First-principles data

According to linear response in r2SCAN, monoclinic Sc₆N₅ in C2/m has a total EPC strength of 0.18. According to r2SCAN with the coupling to phonons, tetragonal Pd₃Mg₂Sc₃ in P4mm (spin-orbit: if heavy) has a linear specific heat coefficient γel (r2SCAN, incl. any SOC correction) of 11.91 mJ/(mol K²).